Computed values

When fluorine at the coincidence interface joining Cu(111) to bcc Ta(110) (14:10 surface-cell matching with a 10.2° twist, tantalum strained in plane by 3.1% and -2.7%, one interstitial solute per 0.78 nm² at its most stable site) is calculated with DFT-r2SCAN (remark: not checked against measurements; an idealized interface, with no sites tried inside the Ta), the impurity segregation energy with respect to the substitutional position in bulk Cu (negative = attractive) is -1.64 eV.
When the reaction Al(C2H5)2Cl* → Al(C2H5)Cl* + C2H5* on Al-terminated RuAl(100) is calculated with rev-vdW-DF2 (remark: this method missed its lab check; the saddle has no imaginary mode on a rigid slab), the activation barrier relative to the adsorbed reactant is 0.73 eV and the TS energy vs. gas-phase reactant is -1.22 eV.
When a single gas-phase pair of neutral Rb and I atoms (lowest-energy state found, classical scattering from the repulsive branch, as a function of c.m. collision energy) is calculated with scalar-relativistic CCSD(T) (remark: not checked against measurements), the momentum-transport cross section for collisions at 100 eV is 5.91 Å², the momentum-transport cross section for collisions at 300 eV is 3.53 Å², the momentum-transport cross section for collisions at 1000 eV is 1.88 Å² and the momentum-transport cross section for collisions at 3000 eV is 0.985 Å².
When O-site N in amorphous Ga-Zn mixed oxide ([Ga]:[Zn] = 1:1) (O position with first-shell Ga at 1.83, 1.88 Å and Zn at 1.99 Å in the undefected host, E<sub>F</sub> at the CB minimum, (1/2)N<sub>2</sub> and (1/2)O<sub>2</sub> as energy references) is calculated with HISS (remark: a learned potential made the glass; not checked against measurements, and a related check on crystals missed; a single hole may be bound too weakly; one site in one model), the formation energy in charge state 0 is 4.41 eV.
We ran r2SCAN-D4//rev-vdW-DF2 on solid Ti(C11H13N3)(NMe2)2 (C11H13N3 has SMILES CN(Cc1ccc[n-]1)Cc1ccc[n-]1) (molecular solid, space group P212121, 4 formula units in the primitive cell) (remark: the same calculation in rev-vdW-DF2 missed its lab check on differences between like compounds) and found that its ΔE<sub>sub</sub> (static, no vibrations) is 115.9 kJ mol⁻¹, its estimated sublimation enthalpy ΔH<sub>sub</sub> at 298 K (static ΔE<sub>sub</sub> − 2RT) is 110.9 kJ mol⁻¹ and its DFT-D4 dispersion term in the electronic sublimation energy is 71.5 kJ mol⁻¹.
We ran transition-state theory on HSE06//r2SCAN+rVV10 with r2SCAN+rVV10's prefactor on a single H adatom on bare AlN(10-10) (remark: the same calculation in r2SCAN+rVV10 missed its lab check on barriers; the prefactor is assumed, and may be tenfold off) and found that its hopping rate per path in the second easiest direction at 25 °C is 1.4e-20 s⁻¹, its hopping rate per path in the second easiest direction at 100 °C is 6.6e-14 s⁻¹, its hopping rate per path in the second easiest direction at 250 °C is 2.8e-06 s⁻¹ and its hopping rate per path in the second easiest direction at 400 °C is 0.050 s⁻¹.
We ran LAK on the Y-Rh-In compound YRhIn (P-62m, hexagonal) (relaxed using the r2SCAN functional) and found that its product of bulk resistivity and electron mean free path for current along a, with constant mean free path is 25.8 ×10⁻¹⁶ Ω m², its ρ₀λ product along c (constant mean free path approximation) is 12.3 ×10⁻¹⁶ Ω m² and its ρ×λ figure of merit (constant mean free path, from the isotropic average of the conductivity tensor) is 18.9 ×10⁻¹⁶ Ω m².
When an N atom (in CH5AlN; bonded to 2 H and Al; accepting 3 H bonds from N) of the adsorbed product of the step N-AlMe2* + NH3 → N-AlMe(NH2)* + CH4 (earlier: AlMe3 monomer binds at N-H and loses Me as CH4) on β-Si3N4(0001) with 6.0 NH2 and 6.0 NH per nm² (coverage 0.67 per nm²) is calculated with r2SCAN on r2SCAN+rVV10 geometries (remark: the product may have lower forms), the Bader effective charge of nitrogen in the ground state is -1.48 e, the Bader atomic charge q(N) in the core-hole final state, hole charge counted is -1.31 e and the adsorbate Bader electron gain in the core-hole state (overstates charge transfer) is 0.17.
We ran DFT-PBEsol on perovskite PbTiO3 ((001) film at -3% biaxial strain, space group P4mm, pseudocubic axes a ≤ b) (remark: not checked against measurements; functionals give different forms of the perovskite cell; the cell is polar, so this may be a frozen ferroelectric's response) and found that its polarization P from ionic displacements and formal charges is 62.8 μC/cm².
We ran RPBE + Boltzmann transport with electron-phonon scattering on theta-CuGa<sub>2</sub> (P4/mmm, tetragonal) (remark: the same calculation in r2SCAN missed its lab check on Hall coefficients for a constant mean free path) and found that its 295 K ordinary Hall coeff. (low field, B along a, − for electrons, + for holes) is -0.232 ×10⁻¹⁰ m³/C, its weak-field ordinary Hall constant at 295 K for a c-axis field (positive if hole-like) is -0.249 ×10⁻¹⁰ m³/C, its ordinary Hall effect (OHE) coefficient averaged over orientations at 295 K (weak field, negative for electrons) is -0.238 ×10⁻¹⁰ m³/C and its lattice-scattering-limited Hall mobility at 295 K based on averages over directions is 2.7 cm² V⁻¹ s⁻¹.
We ran HSE06 on r2SCAN+rVV10 geometries on monoclinic ZrO<sub>2</sub>, space group P21/c, doped with nickel (6.25% of cation sites) and containing 3.12% compensating oxygen vacancies (zero pressure, one Zr<sub>30</sub>Ni<sub>2</sub>O<sub>62</sub> SQS) (remark: not checked against measurements) and found that its highest occupied energy level vs. that of the polar Pca2_1 polymorph, aligned on the anions is -0.08 eV and its conduction band edge relative to that of the polar Pca21 phase, with levels aligned at the anions is -0.08 eV.
We ran PBE0-D3(BJ) on the gas-phase reaction Sc(OtBu)3 + NH3 → Sc(NH2)(OtBu)2 + tBuOH (remark: not checked against measurements; the saddle lies below the separated products; the reactants first form a complex; the barrier from the reactants' complex may be much higher) and found that its enthalpy of activation, ΔH‡, at T = 298 K for a single step, with separated reactants as the zero of enthalpy is -37.4 kJ mol⁻¹ and its single-step activation entropy from isolated reactants at T = 298 K, p = 1 bar is -187 J/(mol K).
We ran RPBE//r2SCAN+rVV10 on the reaction In (adatom) + Ga (top layer) → In (top layer) + Ga (adatom) (incorporation of an adatom) on clean (10-10)-oriented GaN surface (slab model with a 1.32 nm² lateral cell) (remark: not checked against measurements; includes a rearrangement of the surface) and found that its incorporation energy ΔE (exothermic negative) is 0.91 eV.
We ran ωB97M-V/C-PCM//B3LYP-D4 on Ga-Sb bond oxidation in an aqueous medium with H<sub>2</sub>O<sub>2</sub> as the oxidizing agent (GaSb represented by a GaCl<sub>2</sub>(H<sub>2</sub>O)-SbH<sub>2</sub> cluster) (explicit solvation by 3 extra waters, 1 molar etchant, oxidation in more than one elementary step) (remark: this method missed its lab check; B3LYP-D4 and ωB97M-V disagree, so the saddle may be misplaced; probably too high, as this functional overestimates saddles with a long O-O bond; the metal has fewer neighbors than in many solids, so may react far more easily than its film; the metal may hold too few waters; ωB97M-V's barriers on metals are below measured ones) and found that its activation free energy at 25 °C (largest rise from the reactants or any earlier minimum) is 107.5 kJ mol⁻¹ and its lg(k/s⁻¹) per bond from Eyring theory at 25 °C and c(etchant) = 1 mol/L is -6.0.
When gaseous Ir(CO) (name: carbonyliridium) is calculated with binary-encounter-Bethe (BEB) theory on Hartree-Fock orbitals with an ωB97M-V threshold (remark: not checked against measurements; Hartree-Fock's electronic state may differ from DFT's), the Maxwellian electron-impact ionization rate coefficient at T<sub>e</sub> = 2 eV is 4e-16 m³/s, the Maxwellian electron-impact ionization rate coefficient at T<sub>e</sub> = 3 eV is 2.7e-15 m³/s, the Maxwellian electron-impact ionization rate coefficient at T<sub>e</sub> = 5 eV is 1.5e-14 m³/s and the Maxwellian electron-impact ionization rate coefficient at T<sub>e</sub> = 10 eV is 6.8e-14 m³/s.
When initially bare Si0.5Ge0.5(100), with buckled dimers (p(2×2)), after adsorbing 3.3 Br per nm² (1.23 nm² cell) is calculated with r2SCAN+rVV10 (remark: from a provisional projection; one random arrangement of the alloy), the mean ICOHP per Br–Si bond, added Br with 1 Si neighbours is -6.14 eV and the mean ICOBI per Br–Si bond, added Br with 1 Si neighbors is 0.90.